## HfO2 [Pca21], Al on Hf's site next to Si on Hf's site, charge 0, spin 1/2, about C1 symmetry, nucleus: O with 1 Si at 1.67 Å and 2 Hf at 2.22 to 2.33 Å, 2.67 Å from the atom with the most spin
HSE06 results
remark: a lower, rearranged state exists; the electron may be partly the host's own
¹⁷O Fermi contact term: -2.33 MHz
anisotropic part b of the ¹⁷O hyperfine interaction (A∥ = a_iso + 2b): -3.40 MHz
Voronoi spin population of the atom: 0.016 electrons
PAW-sphere p spin population of the atom: 0.015 electrons

## tetragonal SrTiO3 [I4/mcm], Pt on Ti's site, charge +1, spin 1/2, about C1 symmetry, nucleus: O with 1 Pt at 1.93 Å, 1 Ti at 2.07 Å and 2 Sr at 2.65 to 2.68 Å, 1.93 Å from the atom with the most spin
HSE06 results
remark: some of the distortion may be the host's own
¹⁷O Fermi contact term: -11.5 MHz
anisotropic part b of the ¹⁷O hyperfine interaction (A∥ = a_iso + 2b): -23.9 MHz
¹⁷O quadrupolar coupling constant C_Q: -6.92 MHz
nuclear quadrupole coupling asymmetry η: 0.67
Voronoi spin population of the atom: 0.145 electrons
PAW-sphere s spin population of the atom: 0.002 electrons

## α-aluminium oxide, Rh_Al, charge +1, spin 1/2, about C1 symmetry, nucleus: O with 3 Al at 1.86 to 2.00 Å and 1 Rh at 1.95 Å, 1.95 Å from the atom with the most spin
PBEsol on HSE06 geometries results
¹⁷O Fermi contact term: -4.04 MHz
anisotropic part b of the ¹⁷O hyperfine interaction (A∥ = a_iso + 2b): -10.9 MHz
¹⁷O quadrupolar coupling constant C_Q: -4.49 MHz
Voronoi spin population of the atom: 0.063 electrons

## β-Ga2O3 [C2/m], Zn on Ga's site next to Zn on Ga's site, charge -1, spin 1/2, on the Ga site with 4 O at a mean 1.84 Å and the Ga site with 4 O at a mean 1.84 Å, about Cs symmetry, nucleus: O with 1 Ga at 1.97 Å and 2 Zn at 1.99 Å, with the most spin
HSE06 results
¹⁷O Fermi contact term: -62.6 MHz
anisotropic part b of the ¹⁷O hyperfine interaction (A∥ = a_iso + 2b): -127 MHz
¹⁷O quadrupolar coupling constant C_Q: -12.6 MHz
nuclear quadrupole coupling asymmetry η: 0.28
Voronoi spin population of the atom: 0.835 electrons
PAW-sphere s spin population of the atom: 0.014 electrons

## monoclinic zirconium oxide, (Al_Zr + La_Zr) complex, charge -1, spin 1/2, about C1 symmetry, nucleus: O with 3 Zr at 2.05 to 2.14 Å, 4.8 Å from the atom with the most spin
PBEsol on HSE06 geometries results
remark: this charge is never the stable one
¹⁷O Fermi contact term: -3.53 MHz
anisotropic part b of the ¹⁷O hyperfine interaction (A∥ = a_iso + 2b): -4.16 MHz
¹⁷O quadrupolar coupling constant C_Q: -0.33 MHz
Voronoi spin population of the atom: 0.026 electrons

## cubic yttrium(III) oxide [#206], (Zr_Y + O_i) complex, charge 0, spin 1/2, on the Y site with 6 O at a mean 2.28 Å, about C1 symmetry, nucleus: O with 4 Y at 2.23 to 2.32 Å, 2.82 Å from the atom with the most spin
DD-PBE0 on HSE06 geometries results
remark: this charge is never the stable one
¹⁷O Fermi contact term: -5.51 MHz
anisotropic part b of the ¹⁷O hyperfine interaction (A∥ = a_iso + 2b): -4.48 MHz
¹⁷O quadrupolar coupling constant C_Q: -0.74 MHz
Voronoi spin population of the atom: 0.024 electrons

## zinc(II) oxide, (Cu_Zn + In_Zn) complex, charge +1, spin 1/2, about C1 symmetry, nucleus: O with 2 Zn at 1.99 Å, 1 In at 2.03 Å and 1 Cu at 2.14 Å, 2.14 Å from the atom with the most spin
HSE06 results
remark: rough, as it's sensitive to the k-mesh
¹⁷O Fermi contact term: 0.61 MHz
anisotropic part b of the ¹⁷O hyperfine interaction (A∥ = a_iso + 2b): -1.31 MHz

## hafnon (hafnium orthosilicate), (N_O + Y_Hf) complex, charge 0, spin 1, about Cs symmetry, nucleus: O with 1 Si at 1.62 Å, 1 Hf at 2.18 Å and 1 Y at 2.25 Å, 2.67 Å from the atom with the most spin
DD-PBE0 on HSE06 geometries results
¹⁷O Fermi contact term: -4.68 MHz
anisotropic part b of the ¹⁷O hyperfine interaction (A∥ = a_iso + 2b): -1.53 MHz
¹⁷O quadrupolar coupling constant C_Q: -3.04 MHz
Voronoi spin population of the atom: 0.018 electrons

## rutile SnO2 [P42/mnm], Mn on Sn's site, charge 0, spin 3/2, about D2h symmetry, nucleus: O with 1 Mn at 1.96 Å and 2 Sn at 2.09 Å, 1.96 Å from the atom with the most spin, mean of 2 alike
PBEsol on HSE06 geometries results
¹⁷O Fermi contact term: 0.97 MHz
anisotropic part b of the ¹⁷O hyperfine interaction (A∥ = a_iso + 2b): 2.35 MHz
¹⁷O quadrupolar coupling constant C_Q: 6.95 MHz
Voronoi spin population of the atom: 0.020 electrons

## hexagonal lanthanum(III) oxide, (Hf_La + Hf_La) complex, charge -1, spin 1/2, about C1 symmetry, nucleus: O with 4 La at 2.32 to 2.39 Å, 4.5 Å from the atom with the most spin
PBEsol on HSE06 geometries results
remark: this charge is never the stable one; the cell is far too small for this state
¹⁷O Fermi contact term: -0.43 MHz
anisotropic part b of the ¹⁷O hyperfine interaction (A∥ = a_iso + 2b): -2.72 MHz
¹⁷O quadrupolar coupling constant C_Q: 0.68 MHz
Voronoi spin population of the atom: 0.058 electrons

## magnesia, (B_Mg + Ti_Mg) complex, charge 0, spin 3/2, about C1 symmetry, nucleus: O with 1 B at 1.54 Å and 5 Mg at 2.08 to 2.37 Å, 3.49 Å from the atom with the most spin
HSE06 results
remark: a state with opposed spins is lower; the ground state is unsure
¹⁷O Fermi contact term: -21.8 MHz
anisotropic part b of the ¹⁷O hyperfine interaction (A∥ = a_iso + 2b): -1.96 MHz
¹⁷O quadrupolar coupling constant C_Q: -4.29 MHz
nuclear quadrupole coupling asymmetry η: 0.04
Voronoi spin population of the atom: 0.045 electrons
PAW-sphere s spin population of the atom: 0.007 electrons

## HfZrO4 [Pc], N on O's site next to Ti on Hf's site, polar orthorhombic phase, Hf and Zr in alternate (001) planes, charge 0, spin 1/2, on the O site with 2 Hf and 1 Zr at a mean 2.11 Å, about C1 symmetry, nucleus: O with 1 Hf at 2.10 Å, 2 Zr at 2.10 to 2.23 Å and 1 Ti at 2.32 Å, 2.69 Å from the atom with the most spin
HSE06 results
remark: this charge is never the stable one
¹⁷O Fermi contact term: -19.1 MHz
anisotropic part b of the ¹⁷O hyperfine interaction (A∥ = a_iso + 2b): -6.18 MHz
¹⁷O quadrupolar coupling constant C_Q: -2.02 MHz
nuclear quadrupole coupling asymmetry η: 0.28
Voronoi spin population of the atom: 0.037 electrons
PAW-sphere s spin population of the atom: 0.002 electrons

## α-quartz silicon dioxide [#154], (Ge_Si + Sn_Si) complex, charge -1, spin 1/2, about C1 symmetry, nucleus: O with 1 Si at 1.59 Å and 1 Sn at 2.02 Å, 2.02 Å from the atom with the most spin
r2SCAN on HSE06 geometries results
remark: a lower, rearranged state exists; in a test radical the isotropic part was over 25% off the all-electron value
¹⁷O Fermi contact term: -123 MHz
anisotropic part b of the ¹⁷O hyperfine interaction (A∥ = a_iso + 2b): -25.0 MHz

## bixbyite In2O3 [Ia-3], Ti on In's site next to interstitial O, charge +2, spin 1/2, on the In site with 6 O at a mean 2.19 Å, about C1 symmetry, nucleus: O with 1 Ti at 1.92 Å and 3 In at 2.23 to 2.36 Å, 2.46 Å from the atom with the most spin
r2SCAN on HSE06 geometries results
remark: in a test radical the isotropic part was over 25% off the all-electron value
¹⁷O Fermi contact term: -3.44 MHz
anisotropic part b of the ¹⁷O hyperfine interaction (A∥ = a_iso + 2b): -7.23 MHz

## alpha-quartz GeO2 [P3121], Al on Ge's site next to a vacancy of O, charge 0, spin 1/2, about C1 symmetry, nucleus: O with 2 Ge at 1.74 Å, 4.43 Å from the atom with the most spin
PBEsol on HSE06 geometries results
¹⁷O Fermi contact term: -10.6 MHz
anisotropic part b of the ¹⁷O hyperfine interaction (A∥ = a_iso + 2b): -1.32 MHz
¹⁷O quadrupolar coupling constant C_Q: -7.42 MHz
Voronoi spin population of the atom: 0.009 electrons

## BN [F-43m], O on N's site next to S on N's site, charge +1, spin 1/2, about Cs symmetry, nucleus: O with 3 B at 1.54 to 1.55 Å, part of the defect, 2.11 Å from the atom with the most spin
PBEsol on HSE06 geometries results
remark: this charge is never the stable one
¹⁷O Fermi contact term: -199 MHz
anisotropic part b of the ¹⁷O hyperfine interaction (A∥ = a_iso + 2b): -7.95 MHz
¹⁷O quadrupolar coupling constant C_Q: 6.26 MHz
Voronoi spin population of the atom: 0.071 electrons